Calculated properties

formula & space group & theory & density of states within about 0.4 eV of the Fermi level [states/eV per atom] \\
\hline
TiNi₉Sb₂ & P4/mmm & DFT (r2SCAN) & 0.631 \\